Simulation summary

With r2SCAN+rVV10, we obtain for half-Heusler YPtBi a colour CIELAB (L*) of 76, a colour CIELAB (a*) of 0.00, a colour CIELAB (b*) of -3 and a colour CIELAB (C*) of 3. Calculations on PdCu2Zn3 (space group P4/mmm) with r2SCAN yield an energy of formation of -0.26 eV/atom.